Simulation summary

With HSEsol, we obtain for RbKNaTlF6 in P-1 a calculated minimum direct energy gap of 5.76 eV, a calculated band gap with SOC of 5.63 eV, a mass density of 4.43 g/cm3 and a decomposition energy ΔEd (compound minus competing phases) of 37 meV atom⁻¹.
With DFT-HSE06, we obtain for K2TeO4 in Pbcn a calculated minimum direct energy gap of 4.05 eV.
Calculations on GeNb2O7 in C2 with DFT-r2SCAN yield a calculated minimum direct energy gap of 3.52 eV.
Calculations on MgZnSi2N4 in Pc with DFT-HSE06 yield a calculated minimum direct energy gap of 5.50 eV.
Calculations on Al3VO6 in P-1 with r²SCAN+U yield a calculated minimum direct energy gap of 1.54 eV.
Calculations on Ba4Hf2C2O7 in P4/mmm with DFT-r2SCAN yield a calculated minimum direct energy gap of 2.26 eV.
With DFT-HSE06, we obtain for KNa(HNO3)4(NO3)2 in P1 a calculated minimum direct energy gap of 4.84 eV.
As measured, MgTe (P63mc) has a band gap of 3.49 eV (β, wurtzite, direct) and a density of 3.85 g/cm³ (wurtzite). With HSE06+D3, we obtain for wurtzite MgTe a calculated minimum direct energy gap of 3.57 eV, a calculated band gap with SOC of 3.29 eV, a mass density of 3.94 g/cm3 and a decomposition energy ΔEd (compound minus competing phases) of 68 meV atom⁻¹.
Calculations on CsKLiCuTe2 in P-4m2 with HSE06+D3 yield a calculated minimum direct energy gap of 1.94 eV, a calculated band gap with SOC of 1.70 eV, a mass density of 4.90 g/cm3 and a decomposition energy ΔEd (compound minus competing phases) of 23 meV atom⁻¹.
Calculations on Na4MgAl2GeO8 in Pc with DFT-HSE06 yield a calculated minimum direct energy gap of 5.18 eV and a calculated band gap with SOC of 5.10 eV.
Calculations on YSF in P2_13 with DFT-HSE06 yield a calculated minimum direct energy gap of 5.32 eV and a calculated band gap with SOC of 5.05 eV.
With DFT-HSE06, we obtain for Rb2AgVTe4 in Fddd a calculated minimum direct energy gap of 1.08 eV and a calculated band gap with SOC of 0.97 eV.